First-principles data

Crystal; Space group; Case; Method; Remark; Surface energy per unit area [J m⁻²]; experiment
Cs2SbCl6; I41/amd; (111)-oriented surface; r²SCAN; -; 0.11; -
Zr3Co; Cmcm; (021) surface; r²SCAN; -; 1.85; -
TlAgBiF6; Cmmm; (111)-oriented surface; r²SCAN; -; 0.28; -
beta-Si3N4; P63/m; (21-30) surface; r²SCAN; -; 2.44; Si3N4 (phase not stated): mean surface energy 1.8 J/m² (clean powder surface)
ordered Cs1.5Li0.5AgBi; C2/m; (201)-oriented surface; r²SCAN; -; 0.24; -
cubic zirconium oxide sulfide; -; (201)-oriented surface; r2SCAN+rVV10; -; 1.30; -
GaGe2Bi; I-42d; (114) surface; r2SCAN+rVV10; -; 0.75; -
Mo4CH2; Pbam; (111)-oriented surface; GGA-PBEsol; -; 2.80; -
LiGeTe2; R-3m; (01-12) surface; r2SCAN+rVV10; -; 0.40; -
Co3B (tricobalt boride); Cmcm; (011)-oriented surface; r²SCAN; -; 2.62; -
Cs4ON10; C2; (010)-oriented surface; r2SCAN+rVV10; perhaps lowered by a distortion; 0.35; -
MnAl3; I4/mmm; (213)-oriented surface; r²SCAN; -; 1.21; -
Sr2NiIrO6; P21/c; (010) surface; r2SCAN+U; -; 1.21; -
CsBaAs; F-43m; (331) surface; r²SCAN; -; 0.24; -
Mn2TiAl; Fm-3m; (210) surface; r²SCAN; -; 1.87; -
LiFeCr4S8; F-43m; (210)-oriented surface; r²SCAN; -; 0.81; -